When rock salt YSe (geometry optimized at the r²SCAN level) is calculated with r2SCAN (remark: the lattice has imaginary phonons at 295 K in one or more functionals), the ballistic conductance per unit area across the (001) plane is 0.644 ×10¹⁵ S/m², the ballistic conductance per unit area across the (110) plane is 0.712 ×10¹⁵ S/m² and the ballistic conductance per unit area across the (111) plane is 0.736 ×10¹⁵ S/m².
We ran harmonic transition-state theory on optB88-vdW//rev-vdW-DF2 on the reaction Mo((CH3)3CN)* → Mo(CH3C(CH2)(CH3)N)* + H* on Si-terminated Mo5Si3(110) (remark: the same calculation in rev-vdW-DF2 missed its lab check on barriers) and found that its log10 of the rate constant of the forward reaction in s⁻¹ at 200 °C is -8.5, its log10 of the rate constant of the forward reaction in s⁻¹ at 300 °C is -4.8, its log10 of the rate constant of the forward reaction in s⁻¹ at 400 °C is -2.2 and its base-10 logarithm of the per-site reverse rate constant in s⁻¹ at 300 °C and unit coverages is -5.2.
We ran CCSD(T)//ωB97X-D3(BJ) on the gas-phase dissociative electron attachment e⁻ + CFClI → CFI⁻ + Cl (remark: not checked against measurements) and found that its thermochemical threshold at 0 K is 1.08 eV.
We ran harmonic transition-state theory on optB88-vdW//rev-vdW-DF2 on the reaction Al(CH3CH(CH2)CH3)I2* → AlI2* + CH3CH(CH2)CH3* on Al-terminated Al3Ti(110) (remark: the same calculation in rev-vdW-DF2 missed its lab check on barriers; an adsorbate has partly split) and found that its log10 of the rate constant of the forward reaction in s⁻¹ at 200 °C is 7.6, its log10 of the rate constant of the forward reaction in s⁻¹ at 300 °C is 8.4 and its log10 of the rate constant of the forward reaction in s⁻¹ at 400 °C is 9.0.
We ran PBEsol on tetragonal (P42/nmc) Hf0.5Zr0.5O2 with Mg on 6.25% of the cation sites and compensating vacancies on 3.12% of the O sites (stress-free, one quasi-random Hf15Zr15Mg2O62 cell) (remark: the same calculation in r2SCAN+rVV10 missed its lab check) and found that its energy referenced to the polar Pca21 structure is 3.0 meV per formula unit.
When the gas-phase dissociative electron attachment e⁻ + Rh(dmae) → Rh + dmae⁻ (dmae: 2-dimethylaminoethoxo) is calculated with r2SCAN-D4//ωB97X-D3(BJ) (remark: not checked against measurements; a ground state's spin is unsure; an atom's spin-orbit lowering may be too small), the thermochemical threshold at 0 K is 1.56 eV.
When the gas-phase dissociative ionization e⁻ + MoO2(acac)2 → MoO2(acac) + acac⁺ (rearranged) + 2 e⁻ (acac: acetylacetonato) is calculated with r2SCAN-D4//ωB97X-D3(BJ) (remark: not checked against measurements), the thermochemical threshold at 0 K is 11.75 eV.
When the NO⁺ + Rh(CO)2 + 2e⁻ fragmentation channel of gas-phase Rh(CO)2(NO) under electron impact is calculated with B2GP-PLYP-D3(BJ)//ωB97X-D3(BJ) (remark: not checked against measurements), the thermochemical threshold at 0 K is 11.54 eV.
We ran r2SCAN+rVV10 on SiHMe(OEt)2 adsorbed on α-cristobalite SiO2(101) with 4.9 single silanols per nm² (coverage 0.61 per nm², intact) (remark: this method missed its lab check) and found that its adsorption energy (negative if bound) is -1.05 eV.
When the aqueous [Ti(OH)3(H2O)3]⁺/[Ti(OH)3(H2O)3] redox couple is calculated with PBE0-D3(BJ)/SMD//B3LYP-D4 with 12 explicit outer waters (remark: the method's mean absolute error on like measurements is 0.19 V), the standard electrode potential relative to the standard hydrogen electrode (SHE) is -0.50 V.
When RhTe [P63/mmc] (geometry optimized at the r²SCAN level) is calculated with r2SCAN + spin-orbit coupling, the ballistic conductance per unit area across the (0001) plane is 0.833 ×10¹⁵ S/m², the ballistic conductance per unit area across the (10-10) plane is 0.627 ×10¹⁵ S/m², the ballistic conductance per unit area across the (11-20) plane is 0.641 ×10¹⁵ S/m² and the ballistic conductance per unit area across the (10-11) plane is 0.672 ×10¹⁵ S/m².
When a C atom (bonded to 2 N, and to Al of the surface) of intact adsorbed 1,3-dimethylimidazol-2-ylidene on am-Al2O3 with a surface OH concentration of 7.2 per nm² (at a coverage of 0.90/nm²) is calculated with r2SCAN ΔSCF on r2SCAN+rVV10 geometries (remark: not checked against measurements; one small patch, and a learned potential made the glass; the surface is metastable, as it has a lower form), the core-level C 1s binding-energy shift (relative to C bonded to 2 N in gaseous IMe) is 1.27 eV, the initial-state part of the C 1s shift (relative to C bonded to 2 N in gaseous IMe) is 2.17 eV and the final-state (screening) part of the C 1s shift (relative to C bonded to 2 N in gaseous IMe) is -0.90 eV.
We ran rev-vdW-DF2//r2SCAN+rVV10 on the reaction Hf(OtBu)4 → C16H35HfO4* + H* (by C-H scission; Hf(OtBu)4 = tetrakis(tert-butoxo)hafnium) at a full inhibitor layer of bis(dimethylamino)dimethylsilane (bound by SiMe2(NMe2)2 → SiC6H17N2* + ½ H2; 1.9 per nm²) on bare Ru(0001) (1.57 nm² cell) (remark: not checked against measurements; the inhibitors move aside, over an unknown barrier) and found that its ΔE‡ relative to the separated reactants is 1.45 eV, its reaction barrier from the adsorbed state is 2.21 eV, its ΔE_TS, inhibited minus uninhibited surface, each at its best site is 3.00 eV and its reaction energy before product desorption, relative to the separated reactants is 0.26 eV.
We ran ωB97M-V//PBE0-D3(BJ) on the gas-phase reaction AlCl2(NHiPr) → AlCl2(NH2) + propene (remark: not checked against measurements) and found that its ΔH^‡(298 K), single step is 313.8 kJ mol⁻¹, its one-step Gibbs energy of the transition state relative to the reactants at 298 K and 1 bar is 313 kJ mol⁻¹, its one-step Gibbs energy of the transition state relative to the reactants at 500 K and 1 bar is 313 kJ mol⁻¹ and its one-step Gibbs energy of the transition state relative to the reactants at 700 K and 1 bar is 311 kJ mol⁻¹.
We ran scalar-relativistic ωB97M-V on the isolated neutral C–Pt diatomic system (lowest-energy electronic solution found, head-on encounter, energy as E_CM) (remark: not checked against measurements) and found that its minimum interatomic separation R_min in a collision at 300 eV is 0.652 Å, its minimum interatomic separation R_min in a collision at 1000 eV is 0.4484 Å and its minimum interatomic separation R_min in a collision at 3000 eV is 0.2987 Å.
When RuAl6 [Cmcm] (r2SCAN structure, axes b < a < c) is calculated with r2SCAN + spin-orbit coupling + Boltzmann transport with a constant mean free path (remark: not checked against measurements), the transverse orbital magnetoresistance ratio averaged over three axes for field times mean free path of 100 T nm is 4.1 %, the transverse orbital magnetoresistance ratio averaged over three axes for field times mean free path of 1000 T nm is 110 %, the ordinary (orbital) longitudinal magnetoresistance averaged over three axes at a field–mean-free-path product of 100 T nm is 1.8 % and the ordinary (orbital) longitudinal magnetoresistance averaged over three axes at a field–mean-free-path product of 1000 T nm is 21 %.